At the r2SCAN+rVV10 level, the reaction Ge-Se + NH3 → Ge-NH2 + H-Se of one molecule with one Ge-Se bond in amorphous GeSe2 (at one 2.35 Å bond picked as typical, with the attacked Ge bonded to 4 Se, and the leaving Se to 2 Ge at an angle of 107° to the bond, at the transition state) (remark: a learned potential made the glass; the highest of 2 saddles) shows a net charge on the attacked Ge by Bader partitioning of 1.24 e, a net Bader charge on the departing Se of -0.42 e, a Bader charge of the molecule-derived N of -1.31 e and a net Bader charge on the transferring H of 0.21 e.